Simulation summary

According to r²SCAN, the point defect V_Te⁰ (site 1 of 2) in Pb₇Se₄Te₃ [Immm] (supercell size: 28 atoms, reference: pure elements) has a formation energy of 2.3 eV.
At the HSE level, a neutral H interstitial in Mn6CN2 [P-31m] (27-atom cell, from the pure elements) (remark: doubtful: it includes the strain energy of another functional's geometry) shows a formation energy of 0.5 eV.
At the PET-OMAD-S (machine-learned potential) level, a neutral Ta-on-Te antisite in ZrTaSe2Te2 [P-3m1] (24-atom cell, from the pure elements) (remark: doubtful: it includes the strain energy of another functional's geometry) shows a formation energy of 3.2 eV.
According to HSE, the point defect V_Sc⁰ (14-fold site) in Y₂Sc₂O [P4/mmm] (supercell size: 30 atoms, reference: pure elements) (remark: doubtful: it includes the strain energy of another functional's geometry) has a formation energy of 2.9 eV.
According to PET-OMat-S (machine-learned potential), the point defect V_S⁰ (site 6 of 8) in Zr₂WMoS₈ [Pm] (supercell size: 24 atoms, reference: pure elements) (remark: doubtful: it includes the strain energy of another functional's geometry) has a formation energy of 2.1 eV.
At the PET-MAD-S 1.6 (machine-learned potential) level, the point defect V_Rh⁰ in face-centered cubic Rh (supercell size: 27 atoms, reference: pure elements) shows a formation energy of 2.2 eV. As measured, Rh (Fm-3m) has a vacancy formation energy of 1.9 eV (from non-linear high-temperature specific heat, modulation calorimetry).
At the HSE level, the point defect Se_Ge⁰ (site 5 of 7) in Ge₇S₃Se₂Te₂ [Cm] (supercell size: 42 atoms, reference: pure elements) (remark: doubtful: it includes the strain energy of another functional's geometry) shows a formation energy of 1.0 eV.
According to GGA-PBEsol, a neutral W vacancy (site 2 of 3) in W3Si5C8 [Cm] (32-atom cell, from the pure elements) has a formation energy of 2.4 eV.